Task: estimate the r²SCAN result for Ca4Fe5VO14 [Pma2, orthorhombic].
Answer: gain of a non-collinear order over the lowest collinear one 11.8 meV per magnetic atom, gain of a non-collinear order with the crystal held 12.8 meV per magnetic atom, gain of a non-coplanar order over the lowest flat or collinear one 0.0 meV per magnetic atom, gain of the lowest order found, collinear or not, over the try's own 11.8 meV per magnetic atom, angle between the nearest spins that lie on no one line 140 ° and net moment per magnetic atom with spins free to turn 0.44 μB

Q: What does r²SCAN give for Mn2CuGa [Fm-3m]?
A: The gain of a non-collinear order over the lowest collinear one is 71.2 meV per magnetic atom, the gain of a non-collinear order with the crystal held is 65.8 meV per magnetic atom, the gain of a non-coplanar order over the lowest flat or collinear one is 0.0 meV per magnetic atom, the gain of the lowest order found, collinear or not, over the try's own is 71.2 meV per magnetic atom, the angle between the nearest spins that lie on no one line is 99 ° and the net moment per magnetic atom with spins free to turn is 2.41 μB.